When Nb substituting for Zr in Zr6C2N (P-31m) (1 in 18) is calculated with PET-OMat-S (machine-learned potential), the substitution energy is 0.50 eV.

We ran PBEsol on Co4PtNi8 (C2/m) and found that its volume is 10.8 Å³ per atom.

We ran rev-vdW-DF2 on ScNbSi (I4/mmm) and found that its density of states within about 0.4 eV of the Fermi level is 0.883 states/eV per atom.

We ran HSE06 on the I<sub>Te</sub> defect in Pb<sub>3</sub>S<sub>2</sub>Te (P-1) (1 out of 4) (remark: doubtful: it includes the strain energy of another functional's geometry) and found that its substitution energy is 0.36 eV.

We ran HISS on the (11-20) surface of Hf2N2Se (P63/mmc) (7.2 Å film) and found that its calculated band gap is 2.84 eV.

When a neutral Se-on-Ag antisite (site 3 of 3) in Ag5SnSe6 (C2/m) (36-atom cell, from the pure elements) is calculated with r2SCAN+rVV10, the formation energy is 0.62 eV.

When the V<sub>As</sub><sup>0</sup> defect (site 1 of 2) in In<sub>5</sub>N<sub>2</sub>PAs<sub>2</sub> (Cm) (30-atom host supercell, chemical potentials taken from the elemental phases) is calculated with r2SCAN, the formation energy is 1.16 eV.

When a free-standing 2D crystal of InGaSe<sub>3</sub> (P2<sub>1</sub>/m) (2L) is calculated with GAM, the ionization energy is 5.89 eV.

When Zr<sub>6</sub>FeNi (Fmmm) is calculated with PBEsol, the density of states within about 0.4 eV of the Fermi level is 1.065 states/eV per atom, the spin polarisation near the Fermi level is -2.66 % and the largest spin moment on one atom is 0.494 μB.

When CaMg2Ti2O7 (Imm2) is calculated with PBE0, the calculated widest gap near the Fermi level is 4.732 eV and the calculated gap between filled and empty levels is 4.732 eV.

When the B<sub>i</sub><sup>0</sup> defect in LaCr<sub>6</sub>S<sub>8</sub> (R-3) (supercell size: 30 atoms) is calculated with HSE06, the density of states within about 0.4 eV of the Fermi level is 0.316 states/eV per atom.

When a (100)-oriented surface of Nb<sub>6</sub>WPt (I4/mmm) (11.4 Å thick) is calculated with HSE06, the calculated band gap is 0.00 eV.

When the In<sub>Ge</sub> defect in Li<sub>2</sub>BaCd<sub>2</sub>Ge<sub>2</sub> (R-3m) (1 out of 8) is calculated with r2SCAN, the density of states within about 0.4 eV of the Fermi level is 0.268 states/eV per atom.

We ran N12-SX on the Fe<sub>Si</sub> defect in HfPtSi (Pnma) (1 out of 8) and found that its calculated gap between filled and empty levels is 0.000 eV and its largest spin moment on one atom is 2.166 μB.

We ran HSE06 on the Ni<sub>Si</sub> defect in η-Fe<sub>5</sub>Si<sub>3</sub> (1 out of 12) and found that its density of states within about 0.4 eV of the Fermi level is 0.240 states/eV per atom, its spin polarisation near the Fermi level is -31.48 %, its net spin moment of the cell is 48.61 μB and its largest spin moment on one atom is 3.184 μB.

When a neutral Fe-on-Zn antisite in MnFe2ZnN (P4/mmm) (30-atom cell, from the pure elements) is calculated with vdW-DF2 (remark: doubtful: it includes the strain energy of another functional's geometry), the formation energy is 0.57 eV.

We ran MS-PBEl on the V<sub>O</sub><sup>0</sup> defect in Mn<sub>2</sub>ZnO<sub>6</sub> (P-31m) (27-atom host supercell, chemical potentials taken from the elemental phases) (remark: doubtful: it includes the strain energy of another functional's geometry) and found that its formation energy is 0.12 eV.

When a sheet of HfNbSnS6 (P312) (1 layer) is calculated with HSEsol (remark: doubtful: the k-mesh, or the interpolation on it, may be too coarse), the work function is 5.83 eV.

When B19 NbPt is calculated with HSE06, the calculated band gap is 0.00 eV. When NbPt (phase not stated) is measured, the band gap is 0 eV (a metal, no gap).

We ran r2SCAN+SOC on the (010) surface of Ir7Rh3 (C2/m) (7.6 Å film) and found that its work function is 5.45 eV.

We ran PBEsol on the Zn<sub>As</sub><sup>0</sup> defect in Pt<sub>5</sub>ZnAs (P4/mmm) (supercell size: 28 atoms) and found that its density of states within about 0.4 eV of the Fermi level is 0.641 states/eV per atom.

When a (0001)-oriented surface of Sc<sub>4</sub>Rh<sub>2</sub>Ga (R-3m) (7.3 Å thick) is calculated with HSE06, the work function is 2.87 eV.

When ScPtAu (I4mm) is calculated with PBEsol, the bulk modulus is 154 GPa.

When a film, in (10-10) orientation, of CoPt<sub>2</sub>O<sub>6</sub> (roughly 13 angstroms thick, using the ordered phase's crystallographic axes, outermost oxygen atoms replaced by sulfur) is calculated with HSE03 (remark: doubtful: this k-mesh is coarse for a metal), the work function is 6.10 eV.

We ran BEEF-vdW on Ba<sub>3</sub>MgGe<sub>2</sub> (Ibam) (remark: doubtful: it includes the strain energy of another functional's geometry) and found that its formation energy is -0.47 eV per atom.

When a (100)-oriented surface of epsilon1-Cu<sub>3</sub>Ge (Pmmn) (6.2 Å thick) is calculated with WC (remark: doubtful: it includes the strain energy of another functional's geometry), the surface energy is 1.19 J/m².

When the Pb<sub>Ti</sub> defect (site 2 of 2) in Ti<sub>4</sub>MnSe<sub>8</sub> (R-3m) (1 out of 16) is calculated with r2SCAN (remark: doubtful), the substitution energy is 3.17 eV.

When ordered Si<sub>0.5</sub>Sn<sub>0.5</sub> (I-4m2) is calculated with r2SCAN+D3(BJ)-ATM, the density of states within about 0.4 eV of the Fermi level is 0.073 states/eV per atom.

We ran PET-OMat-S (machine-learned potential) on MgSc3Zn (Cmcm) and found that its shear modulus (Hill average) is 27.38 GPa, its Young's modulus (Hill average) is 70.41 GPa, its Poisson's ratio (Hill average) is 0.286, its longitudinal speed of sound in a polycrystal is 5.153 km/s, its transverse speed of sound in a polycrystal is 2.822 km/s and its elastic Debye temperature is 335.9 K.

When a neutral H interstitial in La4SnAsS2 (P2/m) (32-atom cell) is calculated with HSE06, the density of states within about 0.4 eV of the Fermi level is 0.239 states/eV per atom.

We ran HSE12+SOC on a film, in (11-20) orientation, of MgZnIn (around 9 angstroms thick, outermost indium swapped out for tin) and found that its density of states within about 0.2 eV of the Fermi level is 0.426 states/eV per atom.

When the Sb<sub>Ga</sub> defect in wurtzite GaAs (P6<sub>3</sub>mc) (1 out of 18) is calculated with LDA (remark: doubtful), the net spin moment of the cell is 0.003 μB.